Pd3TiMg2 (P4/mmm) | r²SCAN | mean Bader charge (Mg) 1.58 e | mean Bader charge (Ti) 1.51 e | mean Bader charge (Pd) -1.56 e
Ir2Zn3 (C2/m) | r²SCAN | width of hyperbolic range 0.00 eV | mean interband ε2 from 800 to 2500 nm 37
EuZrAs2 (R-3m) | r²SCAN | calculated band gap 0.0 eV
TbLaNBr3 (C2/m) | r2SCAN+rVV10 | quadrupole coupling size (N) 0.772 MHz | highest NQR line (N) 0.608 MHz